DFT results

Crystal & Functional & Remark & Result \\
\hline
pseudomorphic Zn film on Ag(111) & PBEsol & the same calculation in r2SCAN+rVV10 missed its lab check on wetting & formation energy per atom of monolayer 1 relative to the unstrained bulk metal (negative = wetting) -0.01 eV; energy change per atom on transferring metal from its unstrained bulk to monolayer 2 -0.03 eV; energy change per atom on transferring metal from its unstrained bulk to monolayer 3 -0.01 eV; excess surface energy of the monolayer-covered substrate over the bare substrate, bulk-metal reference -0.02 J/m²; binding energy per atom of the first monolayer relative to free atoms (positive = bound) 1.59 eV; overlayer-to-subsurface energy difference per atom, E_sub − E_surf, for the first ML capped by one substrate layer -0.08 eV \\
pseudomorphic Pt on Ag(100) & rev-vdW-DF2 & the same calculation in r2SCAN+rVV10 missed its lab check on wetting & formation energy per atom of monolayer 1 relative to the unstrained bulk metal (negative = wetting) 0.64 eV; energy change per atom on transferring metal from its unstrained bulk to monolayer 2 0.10 eV; energy change per atom on transferring metal from its unstrained bulk to monolayer 3 -0.02 eV; excess surface energy of the monolayer-covered substrate over the bare substrate, bulk-metal reference 1.22 J/m²; overlayer-to-subsurface energy difference per atom, E_sub − E_surf, for the first ML capped by one substrate layer -0.56 eV \\
pseudomorphic Ru on clean TiN(100) & rev-vdW-DF2 & the same calculation in r2SCAN+rVV10 missed its lab check on wetting & formation energy per atom of monolayer 1 relative to the unstrained bulk metal (negative = wetting) 1.62 eV; energy change per atom on transferring metal from its unstrained bulk to monolayer 2 0.07 eV; energy change per atom on transferring metal from its unstrained bulk to monolayer 3 0.54 eV; excess surface energy of the monolayer-covered substrate over the bare substrate, bulk-metal reference 2.90 J/m²; binding energy per atom of the first monolayer relative to free atoms (positive = bound) 5.54 eV \\
pseudomorphic Re film on Ag(100) & RPBE & the same calculation in r2SCAN+rVV10 missed its lab check on wetting & formation energy per atom of monolayer 1 relative to the unstrained bulk metal (negative = wetting) 3.20 eV; energy change per atom on transferring metal from its unstrained bulk to monolayer 2 -1.23 eV; energy change per atom on transferring metal from its unstrained bulk to monolayer 3 1.06 eV; excess surface energy of the monolayer-covered substrate over the bare substrate, bulk-metal reference 5.79 J/m²; binding energy per atom of the first monolayer relative to free atoms (positive = bound) 3.84 eV; overlayer-to-subsurface energy difference per atom, E_sub − E_surf, for the first ML capped by one substrate layer -0.95 eV \\